Calculated properties

[HSE06@PBE] Hf2ZrS6 [P-31m], sheet, 2 layers: calculated band gap = 2.0 eV